Computed values

formula & case & method & remark & result \\
\hline
amorphous HfO2 with 6.7 OH per nm² & one impact of a neutral 25 eV Ar atom, incident along the normal, on a line that passes 1.81 Å from H 0.8 Å below the top and 1.95 Å from O 1.2 Å below the top, slab at 0 K, depths below the host's highest atom, negative above it & r2SCAN molecular dynamics & the total energy wasn't well conserved; one trajectory, not a mean; a learned potential made the glass & slab kinetic energy at 37.6 fs 0.64 eV; slab kinetic energy at 45.9 fs 4.34 eV; slab kinetic energy at 53.4 fs 5.67 eV; slab kinetic energy at 77.4 fs 7.45 eV; slab kinetic energy at 113.4 fs 5.46 eV; slab kinetic energy at 140.4 fs 6.69 eV \\
initially bare TiN(100), after 5.6 exchanges per nm² of N for O & one impact of a neutral 25 eV Ar atom, normal incidence, aimed 0.1 Å from the highest Ti atom, along a line passing 0.10 Å from Ti 0.2 Å below the top and 1.94 Å from N at the top, slab at 0 K, depths measured down from the host's highest atom, negative above it & r2SCAN molecular dynamics & one trajectory, not a mean & slab kinetic energy at 1.2 fs 0.00 eV; slab kinetic energy at 7.1 fs 0.00 eV; slab kinetic energy at 13 fs 0.00 eV; slab kinetic energy at 18.9 fs 0.01 eV; slab kinetic energy at 24.9 fs 0.37 eV; slab kinetic energy at 28.7 fs 4.06 eV \\
NH$_{2}$- and NH-containing a-Si$_{3}$N$_{4}$ in a rearranged atomic configuration & one impact of a neutral 5 eV Cl atom, θ$_{i}$ = 0°, aimed at a spot 0.1 Å from the highest-lying Si atom, trajectory line 0.60 Å from H lying 0.7 Å above the top and 0.66 Å from N lying at the top, T = 0 K, depth counted down from the host's highest atom, negative above it & r2SCAN molecular dynamics & the total energy wasn't well conserved; one trajectory, not a mean; a learned potential made the glass & slab kinetic energy at 1.3 fs 0.00 eV; slab kinetic energy at 13.3 fs 0.05 eV; slab kinetic energy at 25.3 fs 0.08 eV; slab kinetic energy at 39.2 fs 1.80 eV; slab kinetic energy at 58.4 fs 2.10 eV; slab kinetic energy at 80.2 fs 1.55 eV \\